When interstitial O near the interface of HfO2 on GaN(0001) (3.3 Å into the GaN from interface 1, the Ga face, (0001), of GaN against HfO2, bonded to 4 Ga at charge +2, bonded to 2 Ga + 1 N at charge 0) is calculated with HSE06 (remark: one site in one model; the defect moves or rebonds away from this site; this method missed its lab check), the Fermi-contact term A$_{iso}$ for N-14, atom of highest spin density, q = +1 is 29.4 MHz. When a slab model of the tetragonal ZrO$_{2}$ (101) surface (P42/nmc, free-standing, 6 cation layers) (indexed on a 3.6 × 3.6 × 5.2 Å cell, bare, doped with 2 Sm for Zr and 1 O vacancy per 45 Å² cell, dopants in the middle layers) is calculated with r2SCAN+rVV10 (remark: not checked against measurements; the doped film is only metastable; the k-mesh can miss a band edge; 4f levels left out), the ionisation energy on the higher-vacuum-level side is 7.16 eV, the ionization potential (IP) at the face with the lower vacuum level is 7.11 eV, the EA (higher-vacuum-level surface) is 2.96 eV, the electron affinity (E$_{vac}$ − E$_{C}$), lower-E$_{vac}$ surface is 2.90 eV and the calculated energy band gap (counting any surface states) is 4.20 eV. When Al on Zr's site next to interstitial H in HfZrO4 in Pc (polar orthorhombic phase, Hf and Zr in alternate (001) planes, charge -1, spin 1/2, about C1 symmetry, nucleus: Zr with 7 O at 2.06 to 2.28 Å, 3.47 Å from the atom with the most spin) is calculated with HSE06 (remark: hardly checked against measurements for such a metal; this charge is never the stable one; much of the isotropic part may be the PAW potential's error; the isotropic part is numerically unsure by about 3 MHz; the orbital term is left out, and may be large; the isotropic part lacks core polarization), the ⁹¹Zr isotropic hyperfine coupling constant is 9.80 MHz. We ran rev-vdW-DF2 on HN(CH$_{3}$)$_{2}$(ads) on the mixed Ni–Si termination of NiSi(010) (unit cell edges b < a < c) and found that its shortest adsorbate-to-substrate N–Si bond distance is 2.00 Å and its C–N bond distance in the adsorbate is 1.49 Å. When the complex formed by the Si vacancy and a Ti dopant on a Hf site (V$_\text{Si}$–Ti$_\text{Hf}$) in hafnon (HfSiO$_{4}$) (charge -1, spin 1/2, about C2v symmetry, nucleus: Si with 4 O at 1.62 to 1.64 Å, 4.28 Å from the atom with the most spin, mean of 2 alike) is calculated with r2SCAN on HSE06 geometries (remark: the isotropic part lacks core polarization), the isotropic HFCC of ²⁹Si is 0.80 MHz and the anisotropic ²⁹Si hyperfine constant b (A∥ = a + 2b) is -0.12 MHz. We ran r²SCAN on a S dopant on a Ru site (S$_\text{Ru}$) in B2 RuAl (remark: not checked against measurements) and found that its lowest principal elastic dipole moment (positive sign: defect expands the lattice) is 5.8 eV, its intermediate principal elastic dipole component (sign convention: positive = expansive) is 5.8 eV and its P$_{1}$ (elastic dipole principal values ordered P$_{1}$ ≥ P$_{2}$ ≥ P$_{3}$, positive for dilatation of the crystal) is 10.3 eV. When the arsenic vacancy near the interface between Al$_{2}$O$_{3}$ and Ga-terminated GaAs(001) (1.7 Å into the GaAs from interface 1, the upper cation-terminated (001) face of GaAs against Al2O3, at a site bonded to 4 Ga) is calculated with r²SCAN (remark: one site in one model; the defect moves or rebonds away from this site; includes a wider rearrangement of the stack; a lower state of another sort isn't counted; not converged with the cell's size; the same calculation in HSE06 missed its lab check), the effective correlation energy U_eff at charge state +2 is 0.57 eV, the effective correlation energy U_eff at charge state +1 is 0.86 eV and the effective correlation energy U_eff at charge state 0 is 0.02 eV. We ran r²SCAN on H_i near SiO$_{2}$/4H-SiC on the polar (0001) and (0001̄) faces (model 3) (0.1 Å into the amorphous SiO2 from interface 2, the C face, (000-1), of 4H-SiC against SiO2, bonded to 1 C at charge +1, bonded to 1 Si at charge -1, Fermi level at the VBM of 4H-SiC, against H2 molecules) (remark: one site in one model; not checked against measurements) and found that its formation energy of the defect with charge q = +1 is -0.35 eV and its formation energy of the defect with charge q = 0 is 2.22 eV. When an Y dopant on a Mg site (Y$_\text{Mg}$) in MgAl$_{2}$O$_{4}$ spinel is calculated with DD-RSH-CAM (remark: a lower state may be missing; the host's gap may be too wide; the carriers may be the host's own; this method missed its lab check), the (1−/1+) charge transition level above the VBM is 8.75 eV and the (1−/1+) charge transition level below the CBM is 0.49 eV. We ran HSE06 on r2SCAN geometries on a Zn atom (bonded to 4 O; 3.50 Å from the defect) at an O vacancy holding one H (charge +1; as H on metal; the missing O was bonded to 2 In and 2 Zn; nearest metals Zn at 1.7 Å, In at 2.2 Å, In at 2.5 Å, Zn at 2.7 Å and Ga at 3.2 Å) in amorphous indium gallium zinc oxide with an atomic ratio of In:Ga:Zn = 1:1:2 (remark: such values missed their lab check; a learned potential made the glass) and found that its zinc-67 quadrupolar coupling C_Q is -26.9 MHz. We ran DD-r2SCAN on a Cu interstitial (Cu$_\text{i}$) in α-Al$_{2}$O$_{3}$ (net spin 2 μB at charge +3 and 1 μB at charge +2) (remark: such values missed their lab check) and found that its photoluminescence linewidth at 0 K for recombination of a conduction-band electron with the defect in charge state +3 is 0.82 eV. When a surface Mg atom (bonded to 5 O, and to C of the adsorbate; 0.2 Å above the adsorbate-free surface's top heavy atom) beside intact adsorbed hexafluorobutadiene on bare, unpassivated (100) MgO (coverage 0.71 per nm²) is calculated with r2SCAN ΔSCF on r2SCAN+rVV10 geometries (remark: its lab check passed, but had no case like this; at best metastable, as a reacted form is lower), the ΔE$_{B}$(Mg 2p3/2) relative to the substrate line is 0.74 eV, the initial-state Mg 2p3/2 chemical shift referenced to the substrate signal is 0.63 eV and the screening component of the substrate-referenced magnesium 2p3/2 binding-energy shift is 0.11 eV. When a Nb dopant on a Mg site (Nb$_\text{Mg}$) in MgZnSe$_{2}$ in P-4m2 (an ordered alloy) is calculated with DD-RSH-CAM (remark: less sure for a partly filled d or f shell), the (2+/3+) charge transition level above the VBM is 0.35 eV, the (2+/3+) charge transition level below the CBM is 3.40 eV, the (1+/2+) charge transition level above the VBM is 1.00 eV, the (1+/2+) charge transition level below the CBM is 2.75 eV, the (0/1+) charge transition level above the VBM is 2.94 eV and the donor ionization energy (0/1+) is 0.82 eV. We ran r²SCAN on an Ir dopant on a Ta site (Ir$_\text{Ta}$) in TaN in P-62m (the lowest of the inequivalent sites) (remark: not checked against measurements; may not be converged with the cell's size) and found that its defect formation energy of dissolved Ir, chemical potentials fixed by bulk Ir and bulk Ta is 3.95 eV. We ran rev-vdW-DF2 on the band of the bend of CH bonded to two C and Ru (mixed with the C-C stretch of CH bonded to two C and Ru; the highest in wavenumber of 6 such; 2 modes per cell) at the reacting site after the step RuCp2 → Ru(C5H5)* + C5H5* on bare Mo(110) surface (1.1 nm² cell) (remark: not checked against measurements; the product may have lower forms) and found that its per-cell infrared absorption intensity for light polarized normal to the surface is 0.0 km/mol. We ran r2SCAN ΔSCF on r2SCAN+rVV10 geometries on a surface Si atom (bonded to H and 2 Si, and to S of the adsorbate; 0.3 Å above the adsorbate-free surface's top heavy atom) beside adsorbed atomic S on Si(111) slab with every first-layer Si singly terminated by H (coverage 0.87 per nm²) (remark: its lab check passed, but had no case like this; at best metastable, as a reacted form is lower; a bond of the surface opens) and found that its E$_{B}$(Si 2p3/2) (adsorbate-free surface E$_{vac}$ = 0, calibrated to one experimental line) is 104.46 eV, its ΔE$_{B}$(Si 2p3/2) relative to the substrate line is 0.47 eV, its initial-state Si 2p3/2 chemical shift referenced to the substrate signal is 0.10 eV and its screening component of the substrate-referenced silicon 2p3/2 binding-energy shift is 0.37 eV.